Calculated properties

formula, space group, case, theory, vacuum work function [eV]
Fe4PdNi7(001) slab, P-1, slab thickness = 18.4 Å, WC, 4.76
Y2Rh2Zn(010) slab, Immm, slab thickness = 11.6 Å, r2SCAN+D3(BJ), 3.44
MgIn6Sn2(10-10) slab, P-3m1, slab thickness = 9.0 Å, r2SCAN meta-GGA, 4.04
Zr2NbBi, P4/mmm, "(110) surface, 7.8 Å film", HSE03, 4.05
In5Te2SeS2(11-20) slab, R-3m, slab thickness = 6.2 Å, rev-vdW-DF2, 4.73
HfCoAl2(001) slab, Cmcm, slab thickness = 13.2 Å, HISS, 3.97
Sc4FeCo3, -, "(100) film, about 9 Å thick ({110} on the underlying cubic axes), with Ru for the outermost Co", DFT (PBEsol), 4.25
ZrTiAs2(11-20) slab, P6_3mc, slab thickness = 7.4 Å, HSE06 hybrid DFT, 4.19
cobalt(II) pyrovanadate(010) slab, C2/m, slab thickness = 8.5 Å, DFT (PBEsol), 5.83
Ti2Al3(110) slab, P4/m, slab thickness = 8.9 Å, HSEsol, 3.78
HfZr2Rh3, -, "(001) thin film, ≈15-Å-thick layer, indices in the ordered crystal's lattice basis", DFT (PBEsol), 3.94
CaPtAl2, -, "(11-20) thin film, around 9 Å in thickness, indices relative to the ordered structure's axes, outermost Al exchanged for In", TASK, 3.48
Mg5ZnGa6(001) slab, Immm, slab thickness = 19.0 Å, N12, 3.60
Ru3Rh2CoAl6(001) slab, Immm, slab thickness = 12.5 Å, WC, 4.72
AuBiAs(001) slab, P2_13, slab thickness = 13.1 Å, DFT (PBEsol), 4.28
RbCuCl3, I4/mcm, "(100) surface, 10.5 Å film", DFT (PBEsol), 6.31
BaPtAl2(11-20) slab, R3m, slab thickness = 4.4 Å, HSE06 hybrid DFT, 3.12
Ir8Pd, I4/mmm, "(001) surface, 7.7 Å film", BEEF-vdW, 5.72
mitrofanovite Pt3Te4(11-20) slab, R-3m, slab thickness = 4.0 Å, r2SCAN meta-GGA, 4.76
Ba2IrNiZn6(11-20) slab, R-3m, slab thickness = 13.2 Å, r2SCAN+rVV10, 3.27
Rh2NiAl4(0001) slab, R-3m, slab thickness = 6.7 Å, r2SCAN meta-GGA, 4.25
V5Cr4Zn, P4/mmm, "(101) surface, 5.7 Å film", r2SCAN meta-GGA, 3.84
Ta4WRu(110) slab, P4/mmm, slab thickness = 9.0 Å, MS-B86bl, 4.49
Sc3RhCu2, P-3m1, "(10-10) surface, 3.9 Å film", HSE06 hybrid DFT, 3.01